Computed values

- ordered CdS0.4Se0.6 in Cm, monoclinic, neutral point defect Vac(Se) (site 1 of 3), 30-atom simulation cell, with respect to the elemental phases: r2SCAN+rVV10 formation energy E_f 2.9 eV
- HfIn3Sc2 in P4/mmm, tetragonal: HSE calculated energy gap 0.0 eV
- S6Y5 in C2/m, monoclinic, neutral point defect H(i), supercell of 33 atoms: r²SCAN DOS within ~0.4 eV of EF 0.316 states/eV per atom
- BeHgS3Zn in Imm2, orthorhombic, (100)-oriented surface, thickness t = 7.4 Å: r2SCAN+SOC E_vac − E_VBM 5.7 eV
- A15 SbV3, point defect Sn(Sb), 1 out of 8: PET-MAD-S 1.6 (machine-learned potential) ΔE_sub 0.6 eV
- Co2FeRh in I-4m2, tetragonal: GGA-PBEsol aggregate compressional wave velocity VP 5.568 km s⁻¹, shear sound speed (polycrystalline) 3.153 km s⁻¹, θD^el 462.5 K
- MgZrAuAg in F-43m, neutral Ag-on-Mg antisite, 32-atom cell, from the pure elements: MACE-MPA-0 (machine-learned potential) formation energy E_f 0.7 eV
- haradaite (O7Si2SrV), point defect P(O) (site 4 of 4), 1 out of 28: r²SCAN ΔE_sub 6.8 eV
- monoclinic zinc molybdenum oxide, point defect Ag(Zn), 1 out of 4: TASK net magnetic moment of the simulation cell (spin only) 1.002 μ_B, maximum atom-resolved spin moment 0.472 μ_B
- Ge3Nb3Ta2Ti in R3, rhombohedral: PET-OMat-S (machine-learned potential) (remark: doubtful: the cell and its end members may not have kept one structure) excess enthalpy over a mechanical mixture of R3 TiNb5Ge3 and R3 TiTa5Ge3 -3.309 meV atom⁻¹
- TiMo5PtAl in Pmm2, neutral Ti vacancy, 32-atom cell: r2SCAN+D3(BJ)-ATM DOS within ~0.4 eV of EF 0.856 states/eV per atom
- GeIn3O6 in Cmc21, orthorhombic: GGA-PBEsol DOS within ~0.4 eV of EF 0.111 states/eV per atom
- GaN6Sc5 in Pmmm, orthorhombic, neutral point defect Vac(Sc) (site 2 of 3), supercell of 48 atoms: HISS (remark: doubtful: the moment doesn't fit the electron count, so bands are partly filled on this k-mesh) calculated maximum gap around the Fermi energy 1.410 eV, calculated electronic gap between occupied and empty levels 0.000 eV, net magnetic moment of the simulation cell (spin only) 1.75 μ_B, maximum atom-resolved spin moment 0.368 μ_B
- BPt2Rh in Pmmn, orthorhombic: HSE12s DOS within ~0.4 eV of EF 0.470 states/eV per atom
- CdS5SeZn5 in Cm, monoclinic, neutral point defect Se(S) (site 4 of 5), 36-atom simulation cell, with respect to the elemental phases: AM05 (remark: doubtful: it includes the strain energy of another functional's geometry) formation energy E_f 0.2 eV
- Ca2Ru2O7 in Fd-3m: HSE (remark: doubtful: the cells may be in different spin or electronic states, so their differences needn't come from the stated change) DOS within ~0.4 eV of EF 0.432 states/eV per atom
- Mg3Ni4Sc in P4/mmm, tetragonal, (110)-oriented surface, thickness t = 6.5 Å: MACE-MPA-0 (machine-learned potential) E_surf 1.2 J/m^2
- CuInSTe in Cc, monoclinic, point defect Br(Te), 1 out of 8: HSE ΔE_sub 0.7 eV
- CaGa2SnO6 in R-3: SevenNet-0 (machine-learned potential) shear modulus (VRH average) 49.10 GPa, modulus of elasticity (Hill average) 127.6 GPa, C11 243.1 GPa, C12 105.0 GPa, C13 48.03 GPa, C33 132.0 GPa
- Ag4CaZn2 in I4/mmm, tetragonal: PET-OMat-S (machine-learned potential) ΔEf -0.2 eV per atom
- silver bichromate in C2/m, monoclinic, point defect Co(Ag), 1 out of 6: r2SCAN+rVV10 net magnetic moment of the simulation cell (spin only) 4 μ_B, maximum atom-resolved spin moment 2.553 μ_B
- AgBaSi, slab cut parallel to the (11-20) plane, slab thickness of about 11 Å, surface indexed in the ordered cell: HSE DOS within ~0.2 eV of EF 0.665 states/eV per atom
- bismuth trioxide in P31c, trigonal: r²SCAN (remark: doubtful: it includes the strain energy of another functional's geometry) ΔEf -1.3 eV per atom [measured: Bi2O3 (P21/c): formation enthalpy = -573.9 kJ/mol]
- Hf2Ni2Zn3 in C2/m, monoclinic, (100)-oriented surface, thickness t = 4.1 Å: optPBE-vdW (remark: doubtful: it includes the strain energy of another functional's geometry) E_surf 1.9 J/m^2
- AsRhV, slab cut parallel to the (100) plane, thickness ~12 Å, Sb replacing the outermost As atoms: r²SCAN (remark: doubtful) work function Φ 3.7 eV
- MnS in I-4m2: SOGGA maximum atom-resolved spin moment 3.855 μ_B [measured: MnS (α, Fm-3m): ordered moment = 5 μB (for Mn, 4.2 K)]
- HfIr3Sc2 in P4/mmm, tetragonal: GGA-PBEsol ΔEf -1.0 eV per atom
- SnSb2Te4 in R-3m, Cr substituting for Sb, 1 in 8: r2SCAN+rVV10 ΔE_sub -0.4 eV
- As3Ga2In3P2 in Cm, monoclinic, (010)-oriented surface, thickness t = 8.2 Å: HISS E_vac − E_CBM 3.7 eV
- MgSiTe4Tl2 in I-42m, tetragonal, (100)-oriented surface, thickness t = 16.7 Å: GGA-PBEsol E_vac − E_CBM 4.6 eV
- Sr3V2O8 in C2: r2SCAN-L (remark: doubtful) conduction-band effective mass 2.31 m_e
- C2N2NbTa3 in P-6m2, hexagonal, (11-20)-oriented surface, thickness t = 4.5 Å: HSE (remark: doubtful: it includes the strain energy of another functional's geometry) E_surf 3.1 J/m^2